Within r²SCAN+D3(BJ), C24H16S2 (P21/c) (at 2 GPa) is found to have a me* of 2.06 m₀.
Within TPSS, K2HgTiSe4 (I-42m) is found to have a me* of 2.04 m₀.